Si2CN4 in Aea2, Co on C's site by r²SCAN → N_unpaired (q = 0) 3, N_unpaired (q = -2) 3, N_unpaired (q = -3) 2, local magnetic moment on the Co atom in charge state 0, within its PAW sphere 2.05 μB, local magnetic moment on the Co atom in charge state -2, within its PAW sphere 2.42 μB, local magnetic moment on the Co atom in charge state -3, within its PAW sphere 1.74 μB